| Crystal | Space group | Theory | Refractive index n along [010] at λ = 589 nm | n(589 nm) at 27° from c | n(589 nm) at 27° from the a axis |
|---|---|---|---|---|---|
| C3H6BiN9O | P21/c | r2SCAN shifted to the HSE06 gap+SOC | 1.82 | 2.11 | 2.51 |